formula & symmetry & case & theory & result \\
\hline
cadmium silicon phosphide chalcopyrite & - & +1% strain applied along the [100] axis & PET-OMAD-S (machine-learned potential) & volume 21.0 Å³ per atom \\
rhombohedral InAl$_3$P$_2$As$_2$ & R3m & under biaxial strain of +2% in the (0001) plane, other dimensions fixed & r2SCAN0 & calculated band gap 2.95 eV \\